Relaxed structures from a DFT study of Au on Al's site in InAlP2 (P-4m2)

They can include metastable forms and reference structures, such as a clean host or a free molecule. Learned potentials proposed many of the starting structures, and made any amorphous part.

A periodic cell (Al11AuIn12P24), relaxed in r2SCAN:
48
Lattice="-4.0164 -8.0328 -5.6938 4.0164 -8.0328 5.6938 -8.0328 4.0164 5.6938" pbc="T T T"
In -4.027 -7.999 -5.626
Al -6.155 -6.016 -2.806
P -2.018 -8.149 -1.677
P -2.035 -3.894 -1.673
P -6.047 -8.054 -1.57
P -2.008 -12.098 -1.533
P -6.078 -3.998 -1.535
In -3.999 -8.042 -0.075
In -4.01 -4.02 -0.067
In -8.011 -8.05 0.021
In -0.005 -12.059 0.058
In -8.03 -4 0.1
P -4.032 -10.029 1.538
P -0.033 -9.996 1.533
P -3.998 -6.036 1.495
P -0.013 -6.03 1.49
P -3.951 -2.014 1.51
P 0.019 -2.048 1.519
P -7.993 -6.059 1.575
P -0.14 -14.039 1.665
P -7.907 -2.001 1.67
Al -2.034 -10.032 2.845
Al 1.979 -9.92 2.817
Al -10.027 -6.141 2.811
Al -2.006 -6.037 2.813
Au -10.046 -2.006 2.819
Al -1.972 -2.022 2.823
Al -6.019 -10.032 2.883
Al -5.978 -6.052 2.856
Al -5.892 -2.014 2.868
P -2.034 -8.031 4.147
P -5.971 -4.033 4.136
P -1.999 -4.028 4.111
P -6.022 -12.021 4.215
P -6.01 -8.043 4.204
P 2.005 -7.978 4.165
P -5.989 -0.002 4.15
In -8.047 -4.017 5.598
In -8.069 -0.006 5.601
In -0.018 -8.015 5.69
In -3.976 -4.013 5.702
In -0.014 -4.016 5.695
In -4.005 -8.033 5.78
P -4.023 -5.988 7.275
P -0.078 -6.013 7.251
P -4.006 -2.013 7.268
Al -6.041 -2.01 8.514
Al -2.038 -5.998 8.597

A periodic cell (Al11AuIn12P24, atomic moments summing to 1.1 μB), relaxed in r2SCAN:
48
Lattice="-4.0164 -8.0328 -5.6938 4.0164 -8.0328 5.6938 -8.0328 4.0164 5.6938" pbc="T T T"
Al -6.119 -6.026 -2.833
P -2.021 -12.052 -1.554
P -2.011 -8.059 -1.562
P -6.041 -8.042 -1.554
P -6.047 -4.012 -1.555
P -2.013 -3.99 -1.566
In -0.021 -16.048 0.01
In -0.014 -12.062 0.008
In -8.022 -8.033 0.027
In -4.018 -8.031 -0.021
In -8.02 -3.998 0.043
In -4.021 -4.03 -0.022
P -0.025 -10.037 1.539
P -4.009 -6.031 1.542
P -0.001 -6.024 1.534
P -3.96 -2.011 1.53
P 0.013 -2.009 1.538
P -0.139 -14.054 1.579
P -4.033 -10.036 1.551
P -8.007 -6.025 1.573
P -7.903 -1.996 1.597
Au -10.052 -2.01 2.677
Al -2.027 -10.04 2.844
Al 1.987 -10.028 2.821
Al -10.03 -6.038 2.824
Al -2.004 -6.027 2.837
Al -1.98 -2.012 2.843
Al -6.024 -10.037 2.875
Al -5.999 -6.033 2.866
Al -5.927 -2.007 2.859
P -2.015 -8.033 4.131
P 1.992 -8.03 4.135
P -5.992 -4.019 4.148
P -2.006 -4.02 4.132
P -6.023 -12.034 4.183
P -6.014 -8.039 4.177
P -5.998 0.001 4.154
In -3.997 -8.034 5.727
In -0.013 -8.026 5.692
In -8.028 -4.011 5.66
In -3.996 -4.016 5.708
In -0.011 -4.016 5.698
In -8.033 -0.002 5.663
P -0.063 -6.02 7.246
P -4.023 -6.014 7.266
P -4.011 -2.01 7.267
Al -6.033 -2.009 8.525
Al -2.033 -6.012 8.578

A periodic cell (Al11AuIn12P24, charge +2), relaxed in r2SCAN:
48
Lattice="-4.0164 -8.0328 -5.6938 4.0164 -8.0328 5.6938 -8.0328 4.0164 5.6938" pbc="T T T"
Al -6.175 -6.011 -2.805
P -2.027 -8.051 -1.632
P -6.052 -8.044 -1.578
P -6.065 -3.985 -1.553
P -2.029 -3.975 -1.636
P -2.027 -12.058 -1.542
In -4.041 -8.015 -0.056
In -8.014 -8.033 0.024
In -4.04 -4.036 -0.042
In -8.035 -4.001 0.056
P -4.025 -10.018 1.521
P -0.043 -10.006 1.524
P -4.006 -6.03 1.516
P -0.007 -6.024 1.523
P -3.947 -2.009 1.495
P 0.004 -2.025 1.516
P -0.144 -14.035 1.648
P -7.987 -6.022 1.578
P -7.897 -1.975 1.684
Au -10.048 -1.999 2.665
Al -2.045 -10.019 2.837
Al -10.026 -6.08 2.765
Al -2.016 -6.026 2.831
Al -1.987 -2.018 2.828
Al -6.009 -10.013 2.864
Al -5.981 -6.027 2.863
Al -5.864 -1.993 2.886
P -2.02 -8.031 4.132
P 1.991 -8.007 4.147
P -5.974 -4.015 4.142
P -2.006 -4.017 4.108
P -6.013 -12.003 4.188
P -6.008 -8.028 4.187
P -5.986 0.02 4.153
In -8.021 -3.984 5.607
In -8.032 -0.02 5.617
In -8.037 -8.012 5.685
In -3.999 -7.992 5.724
In -0.024 -8.011 5.685
In 4.011 -8.025 5.689
In -3.974 -3.992 5.699
In -0.031 -4.005 5.688
P -0.072 -6.005 7.23
P -4.008 -5.989 7.271
P -4 -1.997 7.275
Al -6.044 -5.95 8.457
Al -6.028 -2.002 8.496
Al -2.02 -5.99 8.586

A periodic cell (Al11AuIn12P24, charge +2, atomic moments summing to 1.1 μB), relaxed in r2SCAN:
48
Lattice="-4.0164 -8.0328 -5.6938 4.0164 -8.0328 5.6938 -8.0328 4.0164 5.6938" pbc="T T T"
In -4.009 -8.032 -5.682
Al -6.13 -6.016 -2.791
P -2.037 -8.106 -1.653
P -6.048 -8.053 -1.574
P -2.032 -3.934 -1.649
P -2.022 -12.077 -1.535
P -6.053 -3.994 -1.544
In 0.001 -12.03 0.007
In -8.013 -8.05 0.034
In -4.04 -8.035 -0.027
In -4.036 -4.031 -0.018
In -8.032 -4.026 0.067
P -4.023 -10.036 1.539
P -0.035 -10.011 1.538
P -4.003 -6.037 1.518
P -0.015 -6.032 1.52
P -3.977 -2.011 1.513
P -0.008 -2.031 1.524
P -0.098 -14.042 1.631
P -7.998 -6.046 1.577
P -7.941 -2.003 1.649
Al -2.037 -10.025 2.848
Al -10.037 -6.121 2.782
Al -2.015 -6.035 2.836
Au -10.045 -2.009 2.802
Al -1.996 -2.026 2.839
Al -6.014 -10.029 2.868
Al -5.988 -6.05 2.86
Al -5.905 -2.017 2.898
P -2.024 -8.036 4.15
P -5.991 -4.038 4.14
P -2.013 -4.028 4.117
P -5.991 0.002 4.148
P -6.004 -12.024 4.188
P -6.007 -8.043 4.189
P 2.001 -7.997 4.161
In -8.028 -4.004 5.629
In -8.036 -0.018 5.636
In -4.008 -8.004 5.742
In -0.017 -8.016 5.695
In -3.983 -4.006 5.707
In -0.025 -4.013 5.695
P -0.039 -6.013 7.24
P -4 -5.998 7.275
P -4.008 -2.012 7.275
Al -6.036 -5.923 8.481
Al -6.034 -2.009 8.509
Al -2.005 -6.004 8.587

A periodic cell (Al11AuIn12P24, charge +4), relaxed in r2SCAN:
48
Lattice="-4.0164 -8.0328 -5.6938 4.0164 -8.0328 5.6938 -8.0328 4.0164 5.6938" pbc="T T T"
Al -6.53 -6.06 -2.592
Au -2.139 -6.003 -1.85
P -2.072 -12.086 -1.55
P -5.988 -4.037 -1.608
P -6.076 -8.053 -1.542
P -2.061 -8.285 -1.335
P -2.056 -3.725 -1.313
In -8.062 -4.14 -0.158
In -4.141 -8.059 0.086
In 0.021 -8.04 0.089
In -4.121 -3.997 0.114
In 0.021 -3.976 0.11
P -7.866 -1.995 1.322
P -8.075 -6.004 1.522
P -4.083 -10.083 1.568
P -0.026 -10.103 1.618
P -4.041 -6.034 1.564
P -0.013 -6.014 1.586
P -9.906 -2.007 1.639
P -4.098 -1.982 1.605
P -0.032 -1.93 1.659
Al -6.105 -10.053 2.772
Al -2.087 -10.056 2.814
Al 1.992 -9.986 2.831
Al -10.041 -6.071 2.839
Al -6.062 -5.986 2.789
Al -2.027 -6.013 2.836
Al -2.099 -2.02 2.866
Al -6.016 -1.997 2.974
P -6.047 -12.07 4.033
P -6.041 -8.035 4.03
P -1.974 -8.05 4.069
P 1.954 -8 4.148
P -6.102 -4.033 4.139
P -2.054 -4.023 4.119
P -6.109 0.035 4.147
In -8.029 -7.7 5.446
In -4.009 -7.88 5.49
In -8.031 3.667 5.462
In -4.058 -4.013 5.649
In -0.045 -8.084 5.697
In -0.072 -3.986 5.667
In -4.097 -0.011 5.697
P -4.093 -6.038 7.19
P -0.114 -6.032 7.16
P -4.072 -2.024 7.204
Al -2.1 -6.067 8.459
Al -6.028 -2.009 8.524

A periodic cell (Al11AuIn12P24, charge +4, atomic moments summing to 1.1 μB), relaxed in r2SCAN:
48
Lattice="-4.0164 -8.0328 -5.6938 4.0164 -8.0328 5.6938 -8.0328 4.0164 5.6938" pbc="T T T"
P -3.954 -6.755 -3.484
Al -6.152 -6.061 -2.641
P -2.714 -7.96 -2.165
P -2.08 -11.999 -1.59
P -2.041 -3.857 -1.64
P -6.128 -8.123 -1.497
P -5.988 -3.996 -1.532
In -4.04 -12.04 0.034
In -7.999 -3.999 0.028
In -4.01 -3.993 0.032
In -4.12 -8.007 0.068
P -0.098 -2.123 1.431
P -3.986 -10.028 1.544
P -3.99 -5.999 1.545
P -3.967 -1.991 1.537
P -0.014 -10.098 1.592
P -8.01 -5.999 1.576
P -0.029 -5.985 1.565
P -7.842 -1.96 1.596
Al -10.116 -6.117 2.617
Al -5.996 -10.038 2.83
Al -5.985 -6.033 2.841
Au -9.828 -1.819 2.822
Al -2.039 -10.029 2.88
Al -2.023 -6.044 2.883
Al -2.018 -2.063 2.851
Al -5.884 -1.986 2.898
P -5.926 -8.046 4.131
P -6.014 -4.027 4.127
P -1.995 -4.04 4.147
P -6.006 0.023 4.131
P -5.958 -12.018 4.157
P -1.963 -8.039 4.156
P 2.019 -7.949 4.16
In -8.01 -7.691 5.384
In -8.054 -0.089 5.574
In -7.984 3.943 5.622
In -3.945 -7.968 5.717
In 0.025 -8.011 5.72
In -3.979 -3.989 5.687
In -4.098 -0.008 5.768
In -7.73 -4.007 5.914
P -3.958 -5.976 7.265
P 0.052 -6.01 7.261
P -4.009 -2.011 7.285
Al -5.959 -5.877 8.503
Al -6.013 -1.968 8.529
Al -1.949 -5.995 8.554

A periodic cell (Al11AuIn12P24, charge -2), relaxed in r2SCAN:
48
Lattice="-4.0164 -8.0328 -5.6938 4.0164 -8.0328 5.6938 -8.0328 4.0164 5.6938" pbc="T T T"
Al -6.024 -6.039 -2.904
Al -2.003 -10.044 -2.814
P -2.026 -12.075 -1.588
P -6.014 -8.036 -1.558
P -6.011 -4.049 -1.581
P -1.999 -8.096 -1.542
P -2.002 -3.978 -1.546
In -0.036 -12.103 0.005
In -3.968 -8.061 -0.023
In -0.033 -8.078 -0.021
In -7.996 -3.998 0.004
In -3.975 -3.999 -0.032
In -0.037 -3.986 -0.022
P -0.059 -14.072 1.519
P 0.002 -10.073 1.544
P -8.028 -6.036 1.55
P -4.011 -6.03 1.529
P -0.002 -6.03 1.51
P -7.963 -2.025 1.522
P -4.038 -10.064 1.563
P -3.991 -2.003 1.559
P 0.026 -1.998 1.556
Al -2.003 -10.072 2.831
Al -6.014 -6.045 2.838
Al -1.996 -6.034 2.81
Al 1.984 -6.04 2.824
Au -10.036 -2.022 2.822
Al -6.015 -2.015 2.807
Al -1.98 -2.003 2.836
Al -6.036 -10.066 2.866
Al 1.988 -10.068 2.873
P -6.03 -8.051 4.147
P -2.003 -8.038 4.1
P 1.991 -8.038 4.104
P -6.023 -4.03 4.128
P -2.006 -4.027 4.123
P -6.028 -0.015 4.14
P -6.036 -12.068 4.158
In -3.994 -8.089 5.7
In -0.004 -8.044 5.677
In 3.978 -8.008 5.703
In -4.02 -4.043 5.684
In 0.003 -4.033 5.688
In -4.008 -0.003 5.683
P -4.037 -6.044 7.239
P -0.042 -6.039 7.244
P -4.021 -2.025 7.237
Al -2.039 -6.035 8.547

A periodic cell (Al11AuIn12P24, charge -1, atomic moments summing to 0.6 μB), relaxed in r2SCAN:
48
Lattice="-4.0164 -8.0328 -5.6938 4.0164 -8.0328 5.6938 -8.0328 4.0164 5.6938" pbc="T T T"
In -4.043 -8.001 -5.644
Al -6.1 -6.026 -2.845
P -2.013 -12.085 -1.552
P -2.008 -8.128 -1.603
P -6.033 -8.044 -1.556
P -6.053 -4.02 -1.55
P -2.02 -3.929 -1.602
In -0.039 -4.004 -0.052
In -0.02 -12.075 0.043
In -8.018 -8.043 0.017
In -3.983 -8.048 -0.045
In -3.997 -4.011 -0.047
In -8.015 -3.999 0.065
P -0.02 -10.026 1.546
P -4.003 -6.031 1.519
P -0.008 -6.028 1.507
P -3.967 -2.012 1.539
P 0.02 -2.023 1.544
P -0.116 -14.052 1.597
P -4.037 -10.043 1.555
P -8.007 -6.049 1.573
P -7.923 -2.013 1.605
Al -2.024 -10.048 2.845
Al -2.001 -6.035 2.821
Al 1.987 -6.031 2.83
Au -10.044 -2.012 2.806
Al -5.944 -2.014 2.849
Al -1.976 -2.012 2.838
Al -6.026 -10.048 2.884
Al 1.979 -9.988 2.855
Al -10.03 -6.086 2.851
Al -5.992 -6.049 2.858
P -2.022 -8.034 4.134
P 1.997 -8.002 4.145
P -5.994 -4.03 4.141
P -2.003 -4.027 4.127
P -6.03 -12.042 4.2
P -6.019 -8.047 4.187
P -6.007 -0.007 4.155
In -8.056 -4.034 5.638
In -0.013 -8.028 5.693
In -3.997 -4.027 5.704
In -0.004 -4.023 5.698
In -3.999 -8.058 5.755
P -4.031 -6.012 7.271
P -0.067 -6.023 7.255
P -4.012 -2.018 7.264
Al -2.041 -6.014 8.584

A periodic cell (Al11AuIn12P24, charge +1, atomic moments summing to 0.6 μB), relaxed in r2SCAN:
48
Lattice="-4.0164 -8.0328 -5.6938 4.0164 -8.0328 5.6938 -8.0328 4.0164 5.6938" pbc="T T T"
In -4.027 -8.026 -5.659
Al -6.17 -6.024 -2.794
P -6.051 -8.058 -1.563
P -2.021 -8.098 -1.639
P -2.033 -3.96 -1.636
P -2.018 -12.081 -1.531
P -6.072 -4.001 -1.535
In -4.024 -8.034 -0.052
In -0.005 -12.051 0.029
In -8.015 -8.053 0.033
In -4.031 -4.041 -0.039
In -8.032 -4.016 0.084
P -4.029 -10.033 1.537
P -0.038 -10.014 1.538
P -4.003 -6.043 1.519
P -0.01 -6.039 1.518
P -3.948 -2.022 1.51
P 0.009 -2.044 1.527
P -7.991 -6.053 1.584
P -0.154 -14.049 1.656
P -7.894 -2.004 1.677
Au -10.05 -2.014 2.7
Al -2.041 -10.035 2.849
Al -10.026 -6.109 2.795
Al -2.011 -6.041 2.833
Al -1.981 -2.029 2.837
Al -6.015 -10.034 2.88
Al -5.981 -6.051 2.868
Al -5.874 -2.017 2.886
P -2.029 -8.042 4.149
P -5.971 -4.036 4.147
P -2.004 -4.033 4.12
P -6.018 -12.023 4.208
P -6.009 -8.048 4.202
P 1.995 -8.008 4.162
P -5.987 -0.003 4.158
In -8.027 -4.01 5.616
In -8.045 -0.025 5.624
In -0.022 -8.023 5.697
In -3.976 -4.015 5.713
In -0.023 -4.02 5.701
In -4.004 -8.023 5.76
P -0.077 -6.019 7.248
P -4.016 -6.002 7.282
P -4.005 -2.016 7.28
Al -6.049 -5.95 8.492
Al -6.034 -2.016 8.515
Al -2.03 -6.006 8.599

A periodic cell (Al11AuIn12P24, charge +1, atomic moments summing to 1.7 μB), relaxed in r2SCAN:
48
Lattice="-4.0164 -8.0328 -5.6938 4.0164 -8.0328 5.6938 -8.0328 4.0164 5.6938" pbc="T T T"
Al -6.058 -6.024 -2.821
P -2.024 -12.057 -1.554
P -2.024 -8.086 -1.554
P -6.036 -8.04 -1.556
P -6.022 -4.008 -1.553
P -2.012 -3.959 -1.558
In -8.028 -8.039 0.018
In -4.038 -8.033 0.009
In -8.029 -4.03 0.011
In -4.028 -4.02 0.011
P -0.058 -14.047 1.543
P -0.018 -10.04 1.547
P -4.009 -6.027 1.548
P -0.009 -6.025 1.544
P -4.01 -2.003 1.545
P -0.013 -2.002 1.549
P -4.02 -10.046 1.552
P -8.019 -6.029 1.561
P -7.975 -2.004 1.552
Al -2.02 -10.037 2.848
Al -10.04 -6.056 2.812
Al -2.01 -6.026 2.849
Au -10.045 -2.01 2.832
Al -6.023 -10.039 2.853
Al -6.012 -6.031 2.853
Al -5.987 -2.011 2.88
Al -2.01 -2.012 2.853
P -2.004 -8.036 4.139
P 2 -8.023 4.141
P -6.016 -4.026 4.144
P -2.013 -4.018 4.133
P -6.014 0.003 4.146
P -6.015 -12.043 4.151
P -6.016 -8.038 4.151
In -8.034 -8.015 5.672
In -4.011 -8.012 5.698
In -0.004 -8.025 5.698
In -8.025 -4.011 5.68
In -4.005 -4.012 5.698
In -0.014 -4.016 5.694
In -8.022 0 5.687
P -0.008 -6.019 7.243
P -4.003 -6.015 7.254
P -4.014 -2.012 7.257
Al -6.025 -5.989 8.502
Al -6.03 -2.008 8.519
Al -2.002 -6.02 8.557
In -4.012 -4.024 11.373

A periodic cell (Al11AuIn12P24, charge +3, atomic moments summing to 0.6 μB), relaxed in r2SCAN:
48
Lattice="-4.0164 -8.0328 -5.6938 4.0164 -8.0328 5.6938 -8.0328 4.0164 5.6938" pbc="T T T"
Al -6.143 -6.006 -2.801
P -2.044 -8.057 -1.64
P -6.051 -8.042 -1.589
P -6.047 -3.982 -1.56
P -2.026 -3.965 -1.646
P -2.033 -12.058 -1.545
In -8.012 -8.037 0.029
In -4.058 -8.019 -0.03
In -8.031 -4.018 0.046
In -4.045 -4.031 -0.022
P -4.022 -10.025 1.525
P -0.04 -10.009 1.531
P -4.008 -6.027 1.517
P -0.014 -6.023 1.526
P -3.973 -2.003 1.497
P -0.012 -2.017 1.521
P -0.098 -14.03 1.627
P -7.994 -6.025 1.577
P -7.935 -1.979 1.663
Au -10.045 -1.999 2.744
Al -2.043 -10.013 2.838
Al -10.036 -6.091 2.762
Al -2.021 -6.025 2.834
Al -2.003 -2.02 2.833
Al -6.007 -10.016 2.859
Al -5.987 -6.034 2.86
Al -5.886 -2.003 2.898
P -2.017 -8.029 4.134
P 1.998 -8.002 4.149
P -5.991 -4.024 4.139
P -2.015 -4.018 4.106
P -5.989 0.017 4.143
P -6 -12.01 4.178
P -6.01 -8.031 4.18
In -8.021 -3.986 5.623
In -8.022 -0.016 5.633
In -8.036 -7.996 5.671
In -4.005 -7.98 5.71
In -0.02 -8.008 5.683
In -3.979 -3.99 5.698
In -0.033 -4.002 5.686
P -0.042 -6.004 7.222
P -3.994 -5.99 7.269
P -4.002 -1.999 7.276
Al -6.034 -5.934 8.452
Al -6.03 -2 8.493
Al -1.998 -5.993 8.578
In -4.008 -4.018 11.369

A periodic cell (Al11AuIn12P24, charge +2), relaxed in HSE06:
48
Lattice="-4.0164 -8.0328 -5.6938 4.0164 -8.0328 5.6938 -8.0328 4.0164 5.6938" pbc="T T T"
Al -6.193 -6.009 -2.793
P -6.046 -8.045 -1.57
P -2.029 -8.048 -1.635
P -2.02 -3.981 -1.64
P -2.02 -12.051 -1.538
P -6.063 -3.98 -1.544
In -8.014 -8.032 0.02
In -4.041 -8.01 -0.049
In -4.04 -4.045 -0.042
In -8.04 -3.993 0.057
P -4.024 -10.014 1.516
P -0.047 -10.018 1.518
P -4.006 -6.03 1.515
P -0.004 -6.027 1.521
P -3.94 -2.014 1.48
P -0.004 -2.015 1.511
P -7.986 -6.019 1.564
P -0.155 -14.035 1.674
P -7.889 -1.974 1.699
Au -10.05 -1.998 2.649
Al -2.048 -10.014 2.841
Al -10.024 -6.079 2.753
Al -2.015 -6.024 2.833
Al -1.991 -2.022 2.834
Al -6.011 -10.015 2.859
Al -5.984 -6.027 2.863
Al -5.85 -1.995 2.888
P -2.026 -8.027 4.142
P -5.982 -4.015 4.146
P -2.005 -4.019 4.12
P -6.014 -12.003 4.189
P -6.008 -8.031 4.186
P 1.998 -8.011 4.151
P -5.99 0.017 4.156
In -8.022 -3.984 5.611
In -8.027 -0.021 5.625
In -8.034 -12.033 5.69
In -8.03 -8.021 5.685
In -4.006 -7.998 5.726
In -0.023 -8.012 5.683
In -3.98 -3.992 5.697
In -0.026 -4.001 5.689
P -0.079 -6.005 7.22
P -4.005 -5.992 7.258
P -4.002 -1.997 7.263
Al -6.04 -5.951 8.445
Al -6.023 -2 8.5
Al -2.022 -5.992 8.585

A periodic cell (Al11AuIn12P24, charge +1, net moment 1 μB), relaxed in HSE06:
48
Lattice="-4.0164 -8.0328 -5.6938 4.0164 -8.0328 5.6938 -8.0328 4.0164 5.6938" pbc="T T T"
In -4.024 -8.017 -5.657
Al -6.183 -6.025 -2.788
P -6.046 -8.06 -1.554
P -2.018 -8.097 -1.646
P -2.028 -3.959 -1.642
P -2.014 -12.077 -1.525
P -6.067 -4.001 -1.529
In -4.019 -8.031 -0.05
In -0.001 -12.06 0.029
In -8.016 -8.052 0.033
In -4.026 -4.048 -0.04
In -8.035 -4.004 0.082
P -4.027 -10.027 1.534
P -0.041 -10.022 1.529
P -4.006 -6.045 1.517
P -0.006 -6.038 1.517
P -3.942 -2.028 1.501
P 0.006 -2.038 1.518
P -7.99 -6.044 1.571
P -0.162 -14.049 1.673
P -7.885 -2.004 1.687
Au -10.051 -2.014 2.685
Al -10.026 -6.112 2.785
Al -2.011 -6.039 2.834
Al -1.98 -2.032 2.839
Al -6.015 -10.036 2.88
Al -2.041 -10.033 2.852
Al -5.986 -6.049 2.871
Al -5.864 -2.015 2.891
P -2.003 -4.033 4.131
P -6.02 -12.027 4.21
P -6.008 -8.048 4.205
P -2.034 -8.039 4.155
P 2.001 -8.01 4.167
P -5.983 -4.033 4.154
P -5.995 -0.003 4.167
In -8.033 -4.008 5.622
In -8.047 -0.027 5.63
In -0.022 -8.026 5.694
In -3.982 -4.017 5.71
In -0.019 -4.015 5.702
In -4.007 -8.031 5.762
P -0.083 -6.02 7.239
P -4.017 -6.006 7.27
P -4.003 -2.02 7.271
Al -6.049 -5.947 8.484
Al -6.029 -2.014 8.519
Al -2.034 -6.009 8.597

A periodic cell (Al11AuIn12P24), relaxed in HSE06:
48
Lattice="-4.0164 -8.0328 -5.6938 4.0164 -8.0328 5.6938 -8.0328 4.0164 5.6938" pbc="T T T"
In -4.025 -7.992 -5.624
Al -6.16 -6.018 -2.802
P -2.015 -8.154 -1.691
P -2.032 -3.891 -1.681
P -6.042 -8.054 -1.559
P -2.002 -12.1 -1.523
P -6.074 -3.999 -1.529
In -3.988 -8.041 -0.079
In -4.004 -4.026 -0.071
In -8.015 -8.048 0.022
In 0.001 -12.064 0.059
In -8.031 -3.989 0.099
P -4.031 -10.02 1.535
P -0.033 -10.002 1.526
P -3.999 -6.04 1.49
P -0.012 -6.033 1.483
P -3.946 -2.021 1.5
P 0.016 -2.041 1.513
P -7.992 -6.05 1.566
P -0.143 -14.038 1.673
P -7.904 -2.002 1.685
Al -2.034 -10.031 2.846
Al 1.979 -9.915 2.814
Al -10.027 -6.149 2.805
Al -2.006 -6.034 2.813
Au -10.048 -2.005 2.82
Al -1.972 -2.022 2.826
Al -6.018 -10.034 2.885
Al -5.979 -6.05 2.857
Al -5.882 -2.012 2.872
P -2.043 -8.028 4.15
P -5.983 -4.03 4.143
P -1.999 -4.028 4.121
P -6.023 -12.024 4.219
P -6.007 -8.042 4.207
P 2.009 -7.975 4.171
P -6 -0.001 4.159
In -8.058 -4.02 5.599
In -8.075 -0.005 5.606
In -0.022 -8.018 5.686
In -3.983 -4.016 5.698
In -0.011 -4.01 5.696
In -4.007 -8.043 5.783
P -0.08 -6.013 7.241
P -4.023 -5.994 7.267
P -4.004 -2.018 7.261
Al -6.039 -2.007 8.514
Al -2.038 -6 8.594

A periodic cell (Al11AuIn12P24, charge -1, net moment 1 μB), relaxed in HSE06:
48
Lattice="-4.0164 -8.0328 -5.6938 4.0164 -8.0328 5.6938 -8.0328 4.0164 5.6938" pbc="T T T"
In -4.043 -7.998 -5.643
Al -6.107 -6.029 -2.851
P -2.006 -8.13 -1.604
P -2.022 -3.927 -1.601
P -2.016 -12.092 -1.545
P -6.029 -8.041 -1.549
P -6.042 -4.026 -1.549
In -0.045 -4 -0.05
In -0.02 -12.079 0.04
In -4.021 -12.049 0.008
In -3.979 -8.054 -0.046
In -8.019 -8.038 0.015
In -3.992 -4.01 -0.044
In -8.01 -3.991 0.059
P -0.013 -10.037 1.545
P -4.008 -6.036 1.51
P -0.008 -6.029 1.496
P -3.96 -2.014 1.539
P 0.027 -2.019 1.539
P -0.118 -14.051 1.597
P -4.036 -10.038 1.559
P -8.01 -6.038 1.565
P -7.92 -2.015 1.609
Al -2.018 -10.048 2.849
Al -2.003 -6.031 2.815
Al 1.989 -6.03 2.825
Au -10.045 -2.011 2.81
Al -1.968 -2.012 2.84
Al -6.027 -10.049 2.889
Al 1.982 -9.982 2.86
Al -10.03 -6.091 2.855
Al -5.996 -6.045 2.858
Al -5.94 -2.012 2.85
P -2.024 -8.027 4.134
P -6.004 -4.027 4.149
P -2.002 -4.027 4.134
P -6.029 -12.045 4.207
P -6.016 -8.043 4.192
P 1.998 -7.995 4.152
P -6.015 -0.006 4.163
In -8.063 -4.042 5.643
In -0.016 -8.034 5.692
In -4 -4.03 5.701
In -3.997 -8.066 5.753
P -0.076 -6.025 7.244
P -4.036 -6.02 7.259
P -4.009 -2.019 7.253
Al -2.047 -6.016 8.582

A periodic cell (Al11AuIn12P24, charge -2), relaxed in HSE06:
48
Lattice="-4.0164 -8.0328 -5.6938 4.0164 -8.0328 5.6938 -8.0328 4.0164 5.6938" pbc="T T T"
Al -6.034 -6.045 -2.916
Al -2 -10.046 -2.809
P -2.026 -12.08 -1.585
P -6.005 -4.058 -1.585
P -1.994 -8.1 -1.536
P -6.012 -8.031 -1.549
P -2.005 -3.976 -1.539
In -0.037 -12.101 0.003
In -3.965 -8.068 -0.022
In -0.035 -8.087 -0.014
In -7.988 -3.996 -0.002
In -3.978 -3.995 -0.031
In -0.041 -3.979 -0.02
P -0.067 -14.07 1.512
P 0.013 -10.084 1.549
P -8.028 -6.028 1.544
P -4.017 -6.032 1.518
P -0.003 -6.029 1.496
P -7.96 -2.031 1.518
P -4.037 -10.064 1.567
P -3.979 -2.007 1.563
P 0.032 -1.991 1.552
Al -1.998 -10.073 2.835
Al -6.015 -6.041 2.84
Al -1.999 -6.032 2.803
Al 1.986 -6.038 2.815
Au -10.04 -2.022 2.819
Al -6.011 -2.012 2.802
Al -1.97 -2.002 2.843
Al -6.035 -10.069 2.871
Al 1.994 -10.062 2.887
P -2.001 -8.033 4.1
P 1.988 -8.026 4.111
P -6.033 -4.024 4.133
P -2.008 -4.03 4.132
P -6.035 -0.015 4.146
P -6.033 -12.072 4.17
P -6.028 -8.049 4.152
In -3.989 -8.095 5.697
In -0.005 -8.053 5.678
In 3.976 -8.007 5.702
In -4.026 -4.044 5.683
In 0.005 -4.027 5.689
In -4.012 0.004 5.682
P -4.043 -6.052 7.229
P -0.057 -6.04 7.229
P -4.015 -2.021 7.227
Al -2.047 -6.036 8.546

A periodic cell (Al11AuIn12P24, charge +4), relaxed in HSE06 with forces of up to 0.13 eV/Å left:
48
Lattice="-4.0164 -8.0328 -5.6938 4.0164 -8.0328 5.6938 -8.0328 4.0164 5.6938" pbc="T T T"
Al -6.552 -6.064 -2.568
Au -2.122 -6.006 -1.835
P -2.084 -12.081 -1.554
P -5.991 -4.033 -1.597
P -6.07 -8.063 -1.532
P -2.059 -8.294 -1.349
P -2.054 -3.721 -1.33
In -8.069 -4.144 -0.154
In -4.134 -8.058 0.087
In 0.017 -8.042 0.09
In -4.115 -3.999 0.111
In 0.013 -3.978 0.114
P -7.829 -1.997 1.334
P -8.067 -6.006 1.517
P -4.097 -10.078 1.564
P -0.04 -10.104 1.616
P -4.033 -6.034 1.561
P -0.007 -6.018 1.583
P -4.106 -1.984 1.591
P -9.858 -2.01 1.666
P -0.044 -1.927 1.651
Al -6.116 -10.055 2.773
Al -2.101 -10.054 2.815
Al -10.047 -6.077 2.821
Al -6.056 -5.988 2.79
Al -2.021 -6.01 2.839
Al -2.109 -2.023 2.861
Al -5.993 -1.996 3.002
P -6.049 -12.068 4.042
P -6.041 -8.038 4.034
P -1.971 -8.049 4.075
P 1.94 -8.004 4.136
P -2.053 -4.02 4.127
P -6.104 -4.043 4.152
P -6.117 0.042 4.162
In -8.041 -7.675 5.424
In -8.046 3.651 5.441
In -4.012 -7.88 5.487
In -4.058 -4.012 5.648
In -0.044 -8.079 5.697
In -0.075 -3.982 5.672
In -4.097 -0.007 5.694
P -4.08 -6.039 7.183
P -0.113 -6.027 7.156
P -4.074 -2.019 7.188
Al -2.093 -6.066 8.465
Al -6.041 -5.967 8.504
Al -6.021 -2.006 8.523
